Computed values

Formula; System; Method; Remark; Result
amorphous InGaZnO4; "O vacancy (charge +1; the missing O was bonded to 2 In, 1 Ga and 1 Zn; nearest metals In at 1.8 Å, In at 2.1 Å, Ga at 2.1 Å, Zn at 2.7 Å and In at 3.1 Å)"; LAK on r2SCAN geometries; "not checked against measurements; a learned potential made the glass"; "standard deviation of the whole ESR pattern from In, Ga and H hyperfine splittings 286.2 mT; standard deviation of the whole ESR pattern from In, Ga and H hyperfine splittings (without the nucleus that adds most) 119.7 mT; participation ratio of the spin (as a share of a cell of about 170 atoms) 0.055"
amorphous gallium zinc oxide with an atomic Ga:Zn ratio of 1:2; "O vacancy holding one H (charge 0; as H on metal; the missing O was bonded to 1 Ga and 3 Zn; nearest metals Ga at 1.8 Å, Zn at 2.1 Å, Zn at 2.2 Å, Zn at 3.0 Å and Ga at 3.3 Å)"; HSE06 on r2SCAN geometries; "not checked against measurements; a learned potential made the glass; this form is never the stable one in HSE06"; "standard deviation of the whole ESR pattern from In, Ga and H hyperfine splittings 4.1 mT; standard deviation of the whole ESR pattern from In, Ga and H hyperfine splittings (without the nucleus that adds most) 2.3 mT; participation ratio of the spin (as a share of a cell of about 160 atoms) 0.034"
amorphous In-Ga oxide (In:Ga = 1:2); "O vacancy holding one H (charge 0; as H on metal; the missing O was bonded to 2 In and 1 Ga; nearest metals In at 1.8 Å, Ga at 1.9 Å, In at 2.4 Å, Ga at 3.2 Å and Ga at 3.3 Å)"; HSE06 on r2SCAN geometries; "not checked against measurements; a learned potential made the glass; it may ionize in a larger cell; this form is never the stable one in HSE06"; "standard deviation of the whole ESR pattern from In, Ga and H hyperfine splittings 166.4 mT; standard deviation of the whole ESR pattern from In, Ga and H hyperfine splittings (without the nucleus that adds most) 124.1 mT; participation ratio of the spin (as a share of a cell of about 180 atoms) 0.039"
non-crystalline Ga2O3; "O vacancy (charge +1; the missing O was bonded to 3 Ga; nearest metals Ga at 1.6 Å, Ga at 1.9 Å, Ga at 2.3 Å, Ga at 3.0 Å and Ga at 3.7 Å)"; LAK on r2SCAN geometries; "not checked against measurements; a learned potential made the glass; this form is never the stable one in HSE06"; "standard deviation of the whole ESR pattern from In, Ga and H hyperfine splittings 84.8 mT; standard deviation of the whole ESR pattern from In, Ga and H hyperfine splittings (without the nucleus that adds most) 13.7 mT; participation ratio of the spin (as a share of a cell of about 180 atoms) 0.035"
amorphous InGaZnO_x (In/Ga/Zn molar ratio 1/3/2); "interstitial H (charge 0; as H on metal; nearest metals Zn at 1.7 Å, Zn at 1.9 Å, Zn at 2.7 Å, In at 2.8 Å and Zn at 2.8 Å)"; LAK on r2SCAN geometries; "not checked against measurements; a learned potential made the glass; this form is never the stable one in HSE06"; "standard deviation of the whole ESR pattern from In, Ga and H hyperfine splittings 14.6 mT; standard deviation of the whole ESR pattern from In, Ga and H hyperfine splittings (without the nucleus that adds most) 3.6 mT; participation ratio of the spin (as a share of a cell of about 170 atoms) 0.049"
amorphous InGaZnO_x (In/Ga/Zn molar ratio 1/3/6); "O vacancy (charge +1; the missing O was bonded to 3 In and 1 Zn; nearest metals In at 2.3 Å, Zn at 2.5 Å, In at 2.5 Å, In at 2.6 Å and In at 3.0 Å)"; HSE06 on r2SCAN geometries; "not checked against measurements; a learned potential made the glass; it may ionize in a larger cell; this form is never the stable one in HSE06"; "standard deviation of the whole ESR pattern from In, Ga and H hyperfine splittings 347.9 mT; standard deviation of the whole ESR pattern from In, Ga and H hyperfine splittings (without the nucleus that adds most) 46.7 mT; participation ratio of the spin (as a share of a cell of about 150 atoms) 0.057"
amorphous gallium zinc oxide with an atomic Ga:Zn ratio of 1:1; "O vacancy holding one H (charge 0; as H on metal; the missing O was bonded to 2 Ga and 1 Zn; nearest metals Ga at 1.6 Å, Ga at 2.0 Å, Zn at 2.2 Å, Ga at 3.3 Å and Ga at 3.5 Å)"; HSE06 on r2SCAN geometries; "not checked against measurements; a learned potential made the glass; it may ionize in a larger cell; this form is never the stable one in HSE06"; "standard deviation of the whole ESR pattern from In, Ga and H hyperfine splittings 152.7 mT; standard deviation of the whole ESR pattern from In, Ga and H hyperfine splittings (without the nucleus that adds most) 5.9 mT; participation ratio of the spin (as a share of a cell of about 160 atoms) 0.024"
amorphous indium gallium oxide with an atomic In:Ga ratio of 1:1; "O vacancy holding one H (charge 0; as H on metal; the missing O was bonded to 3 Ga; nearest metals Ga at 1.8 Å, In at 2.0 Å, Ga at 2.7 Å, Ga at 3.3 Å and Ga at 3.4 Å)"; LAK on r2SCAN geometries; "not checked against measurements; a learned potential made the glass; this form is never the stable one in HSE06"; "standard deviation of the whole ESR pattern from In, Ga and H hyperfine splittings 97.8 mT; standard deviation of the whole ESR pattern from In, Ga and H hyperfine splittings (without the nucleus that adds most) 61.4 mT; participation ratio of the spin (as a share of a cell of about 180 atoms) 0.044"